Simulation summary

- bare NiSi (010) substrate (Pnma axes, b < a, c), F atom (bonded to W, and to Si of the surface; F-W 2.13 Å, F-surface Si 1.83 Å) of intact adsorbed WF6, surface coverage 0.89 nm⁻²: PBEsol ΔSCF on r2SCAN+rVV10 geometries (remark: not checked against measurements; the thin slab distorts; the surface is metastable, as it has a lower form; partly dissociated, with a bond stretched by over 18%; at best metastable, as a reacted form is lower) ΔEB(F 1s) relative to W-bonded F in WF6 gas with the surface's pre-adsorption work function added -3.51 eV